Task: estimate the DFT (PBE) result for Ga1 Nd1 Ni2 [Pnma].
Answer: cell volume per atom 17.1 Å3/atom

Task: estimate the r2SCAN meta-GGA result for Fe2 Ni1 [Fm3̄m].
Answer: ΔH_f 0.39 eV atom⁻¹